{"compound": "Zn2TeSe", "space_group": "R3m", "method": "DFT-r2SCAN", "magnetic moment per atom [μB/atom]": 0.00}
{"compound": "monoclinic Ca3SrSiTe2", "space_group": "C2, No. 5", "method": "r2SCAN+rVV10", "magnetic moment per atom [μB/atom]": 0.00}
{"compound": "cubic SnCa3S4", "space_group": "I4132, No. 214", "method": "r2SCAN+rVV10", "magnetic moment per atom [μB/atom]": 0.00}
{"compound": "orthorhombic niobium digermanide", "space_group": "Pnma, No. 62", "method": "DFT (LDA)", "magnetic moment per atom [μB/atom]": 0.00}
{"compound": "hexagonal GaNi3Y2", "space_group": "P63/mmc, No. 194", "method": "DFT-r2SCAN", "magnetic moment per atom [μB/atom]": 0.00}
{"compound": "monoclinic Au3YSm2Sb4", "space_group": "Cc, No. 9", "method": "DFT-r2SCAN", "remark": "4f moments left out", "magnetic moment per atom [μB/atom]": 0.00}
{"compound": "tetragonal Cd2Fe3Ti4", "space_group": "I4/mmm, No. 139", "method": "DFT-r2SCAN", "remark": "the magnetic order is undecided", "magnetic moment per atom [μB/atom]": 0.00}
{"compound": "W4Al", "space_group": "I4/m", "method": "DFT-r2SCAN", "magnetic moment per atom [μB/atom]": 0.00}
{"compound": "cubic AlPt3", "space_group": "Pm-3m, No. 221", "method": "DFT-r2SCAN", "magnetic moment per atom [μB/atom]": 0.00}
{"compound": "chalcopyrite AlGaP2", "method": "HSE06+D3", "magnetic moment per atom [μB/atom]": 0.00}
{"compound": "rhombohedral ZrBaAs2", "space_group": "R-3m, No. 166", "method": "DFT-r2SCAN", "magnetic moment per atom [μB/atom]": 0.00}
{"compound": "cubic GaRhMg2", "space_group": "Fm-3m, No. 225", "method": "r2SCAN+rVV10", "magnetic moment per atom [μB/atom]": 0.00}